Compound; Space group; Case; Method; Remark; Result
TiAs; P63/mmc; interstitial Cu; r2SCAN; -; "binding energy of one added Cu atom -0.85 eV; volume that one added Cu atom takes up 9.8 Å³; change of the cell's net moment with one Cu atom added 0.00 μB"
aluminum tantalum oxide AlTaO4; C2/m, No. 12; Cu interstitial defect; r2SCAN; in a cell of 24 atoms; "binding energy of one added Cu atom -3.23 eV; volume that one added Cu atom takes up 1.2 Å³"
SrGd2O4; Pnma; interstitial Cu; r2SCAN; -; "binding energy of one added Cu atom -4.56 eV; volume that one added Cu atom takes up 20.8 Å³; change of the cell's net moment with one Cu atom added 1 μB"
luzonite-type In3GaAs4; P-43m, No. 215; Cu interstitial defect; r2SCAN+rVV10; -; "binding energy of one added Cu atom -1.86 eV; volume that one added Cu atom takes up 14.9 Å³; change of the cell's net moment with one Cu atom added 0.00 μB"
MgHg2Se2S; Cmc21, No. 36; Cu interstitial defect; r2SCAN+rVV10; may include the filling of a band; binding energy of one added Cu atom -1.32 eV
GeSi3; P-4m2, No. 115; Cu interstitial defect; r2SCAN; -; "binding energy of one added Cu atom -1.72 eV; volume that one added Cu atom takes up 5.0 Å³; change of the cell's net moment with one Cu atom added 0.00 μB"
hafnium nitride Hf3N; R-3c, No. 167; Cu interstitial defect; r2SCAN; -; "binding energy of one added Cu atom -1.76 eV; volume that one added Cu atom takes up 15.9 Å³; change of the cell's net moment with one Cu atom added 0.00 μB"
HfZr2N4; Cmcm; interstitial Cu; r2SCAN; may include the filling of a band; binding energy of one added Cu atom -1.27 eV
o-Zr3N4; -; Cu interstitial defect; r2SCAN; may include the filling of a band; binding energy of one added Cu atom -2.58 eV
chromium nitride Cr5N6; P63/mcm, No. 193; Cu interstitial defect; r2SCAN; may include the filling of a band; binding energy of one added Cu atom -1.38 eV
magnesium mercury telluride MgHg4Te5; I-4m2, No. 119; Cu interstitial defect; r2SCAN+rVV10; may include the filling of a band; binding energy of one added Cu atom -1.24 eV
niobium aluminum carbide Nb3AlC2; P63/mmc, No. 194; Cu interstitial defect; PBEsol; -; "binding energy of one added Cu atom -0.60 eV; volume that one added Cu atom takes up 6.9 Å³; change of the cell's net moment with one Cu atom added 0.00 μB"
Cd4TeSe3; P-43m, No. 215; Cu interstitial defect; r2SCAN+rVV10; may include the filling of a band; binding energy of one added Cu atom -1.83 eV
Hg2SnSiP4; I-4, No. 82; Cu interstitial defect; r2SCAN; sensitive to the k-mesh, may include the filling of a band; binding energy of one added Cu atom -1.58 eV
iridium nitride IrN2; P21/c, No. 14; Cu interstitial defect; r2SCAN; may include the filling of a band; binding energy of one added Cu atom -6.81 eV
Co3Pt5 intermetallic; Cmmm, No. 65; Cu interstitial defect; r2SCAN; with one Co atom pushed out of its site, with the framework broken; binding energy of one added Cu atom -2.34 eV
Ni2Pd intermetallic; I4/mmm, No. 139; Cu interstitial defect; r2SCAN; with one Ni atom pushed out of its site, with the framework broken; binding energy of one added Cu atom -2.71 eV
ilmenite-type LiNbO3; -; Cu interstitial defect; r2SCAN; -; "binding energy of one added Cu atom -2.96 eV; volume that one added Cu atom takes up 17.3 Å³; change of the cell's net moment with one Cu atom added 1 μB"
TiSiO4; F-43m; interstitial Cu; r2SCAN; -; "binding energy of one added Cu atom -2.99 eV; volume that one added Cu atom takes up -75.0 Å³; change of the cell's net moment with one Cu atom added 1 μB"
cadmium zinc selenide CdZn3Se4; P-43m, No. 215; Cu interstitial defect; r2SCAN; may include the filling of a band; binding energy of one added Cu atom -2.49 eV
Mo3Pd13 intermetallic; Amm2, No. 38; Cu interstitial defect; r2SCAN; -; "binding energy of one added Cu atom -2.94 eV; volume that one added Cu atom takes up 22.3 Å³; change of the cell's net moment with one Cu atom added 0.00 μB"
KBS2; R-3c, No. 167; Cu interstitial defect; r2SCAN+rVV10; -; "binding energy of one added Cu atom -1.64 eV; volume that one added Cu atom takes up -9.4 Å³; change of the cell's net moment with one Cu atom added 1 μB"
NbSiO4; I41/amd; interstitial Cu; r2SCAN; -; "binding energy of one added Cu atom -4.26 eV; volume that one added Cu atom takes up 11.7 Å³; change of the cell's net moment with one Cu atom added 1 μB"
TiW7 intermetallic; Im-3m, No. 229; Cu interstitial defect; r2SCAN; sensitive to the k-mesh; binding energy of one added Cu atom -7.14 eV
Hf2AlN MAX phase; P63/mmc; interstitial Cu; r2SCAN; -; "binding energy of one added Cu atom 0.13 eV; volume that one added Cu atom takes up 6.6 Å³; change of the cell's net moment with one Cu atom added 0.00 μB"
Ni7Pt3 intermetallic; Pmm2, No. 25; Cu interstitial defect; r2SCAN; with one Ni atom pushed out of its site, with the framework broken; binding energy of one added Cu atom -3.04 eV
andalusite-type Al2GeO5; -; Cu interstitial defect; r2SCAN; -; "binding energy of one added Cu atom -3.39 eV; volume that one added Cu atom takes up -1.9 Å³; change of the cell's net moment with one Cu atom added 1 μB"
hafnium titanium carbide HfTi2C2; R-3m, No. 166; Cu interstitial defect; r2SCAN; -; "binding energy of one added Cu atom -1.08 eV; volume that one added Cu atom takes up 14.3 Å³; change of the cell's net moment with one Cu atom added 3.45 μB"
sodium magnesium phosphide NaMg4P3; R-3m, No. 166; Cu interstitial defect; r2SCAN; may include the filling of a band; binding energy of one added Cu atom -1.31 eV
La2NiO4; Cmce; interstitial Cu; r2SCAN+U; with the framework broken; binding energy of one added Cu atom -3.70 eV
cobalt nickel silicide CoNiSi4; P4/mmm, No. 123; Cu interstitial defect; r2SCAN; -; "binding energy of one added Cu atom -1.88 eV; volume that one added Cu atom takes up 7.3 Å³; change of the cell's net moment with one Cu atom added 0.00 μB"
hafnium titanium nitride Hf2TiN; Immm, No. 71; Cu interstitial defect; r2SCAN; -; "binding energy of one added Cu atom -2.32 eV; volume that one added Cu atom takes up 14.0 Å³; change of the cell's net moment with one Cu atom added 0.00 μB"